DFT results

We ran r2SCAN+rVV10 on SnS2 monolayer on a TaN(110) electrode (remark: the sheet didn't stay whole) and found that its unrelaxed separation energy per unit area is 6.885 J m-2, its interlayer distance is 2.265 angstrom, its work function Φ of the contact is 4.484 eV and its vacuum level with the sheet relative to that without it is 0.525 eV.

When monolayer BiOBr on NiSi2(110) is calculated with r2SCAN+rVV10, the unrelaxed separation energy per unit area is 0.269 J m-2, the interlayer distance is 3.438 angstrom, the work function Φ of the contact is 4.910 eV and the vacuum level with the sheet relative to that without it is -0.262 eV.

When SnS monolayer on a Ta(111) electrode is calculated with r2SCAN+rVV10 (remark: the sheet didn't stay whole), the unrelaxed separation energy per unit area is 5.349 J m-2, the interlayer distance is 1.524 angstrom, the work function Φ of the contact is 3.917 eV and the vacuum level with the sheet relative to that without it is 0.558 eV.

When PtS2 monolayer on a RhTe2 electrode is calculated with r2SCAN+rVV10, the unrelaxed separation energy per unit area is 0.341 J m-2, the interlayer distance is 3.103 angstrom, the work function Φ of the contact is 5.208 eV and the vacuum level with the sheet relative to that without it is -0.032 eV.